Calculated properties

Task: estimate the r²SCAN+U result for Ni3Sb2O8 (Cm).
Answer: bulk modulus 56 GPa

Q: What does r²SCAN give for hexagonal LiZnGaN₂ (P6₃mc, hexagonal)?
A: The bulk modulus is 100 GPa.

Task: estimate the r²SCAN+U result for monoclinic lithium chromium oxide (LiCrO₂) (C2/c, monoclinic).
Answer: bulk modulus 156 GPa
In the lab, LiCrO2 (R-3m) shows a bulk modulus of 161 GPa.

Q: What does GGA-PBEsol give for tetragonal LuFeCuGe₂ (I4̄m2, tetragonal)?
A: The bulk modulus is 121 GPa.